First-principles data

We ran r²SCAN + SOC + Boltzmann transport with a constant mean free path on YNi2Si2 (space group I4/mmm) (r2SCAN structure) (remark: not checked against measurements) and found that its three-axis average of the transverse orbital MR at a field-mean free path product of 100 T nm is 0.78 %, its three-axis average of the transverse orbital MR at a field-mean free path product of 1000 T nm is 22 %, its longitudinal Lorentz-force magnetoresistance Δρ/ρ_0 (three-axis mean, B × mean free path = 100 T nm) is 0.38 % and its longitudinal Lorentz-force magnetoresistance Δρ/ρ_0 (three-axis mean, B × mean free path = 1000 T nm) is 9.8 %.